Simulation summary

## LiInI<sub>4</sub> [No. 14]
HSE06 hybrid DFT results
calculated E<sub>g</sub>: 3.2 eV

## Ni<sub>5</sub>Ir<sub>4</sub>Si<sub>4</sub> [No. 87]
r2SCAN meta-GGA results
calculated E<sub>g</sub>: 0.0 eV

## Ti<sub>2</sub>FeRh<sub>2</sub>CuAl<sub>2</sub> [No. 115]
r2SCAN meta-GGA results
calculated E<sub>g</sub>: 0.0 eV

## YbSc<sub>3</sub>(BO<sub>3</sub>)<sub>4</sub> [No. 2]
HSE06 hybrid DFT results
calculated E<sub>g</sub>: 4.8 eV

## NaLaZnTe<sub>3</sub> [No. 63]
r2SCAN+rVV10 results
calculated E<sub>g</sub>: 1.8 eV

## Na<sub>4</sub>DyEr<sub>3</sub>Se<sub>8</sub> [No. 166]
HSE06 hybrid DFT results
remark: 4f levels left out
calculated E<sub>g</sub>: 2.6 eV

## HoCo3Cu2 intermetallic [P6/mmm]
r2SCAN meta-GGA results
remark: 4f levels left out
calculated E<sub>g</sub>: 0.0 eV

## KCe<sub>3</sub>Br<sub>8</sub> [No. 12]
r2SCAN+U results
calculated E<sub>g</sub>: 0.5 eV

## Cs3Sn2Br3Cl4 [Immm]
HSE06 hybrid DFT results
calculated E<sub>g</sub>: 1.4 eV

## Pb4MnSb3O13 [Cm]
HSE06 hybrid DFT results
calculated E<sub>g</sub>: 1.9 eV

## KCdRhF<sub>6</sub> [No. 74]
HSE06 hybrid DFT results
calculated E<sub>g</sub>: 3.4 eV

## delta-VO(PO<sub>4</sub>)
r2SCAN meta-GGA results
calculated E<sub>g</sub>: 2.1 eV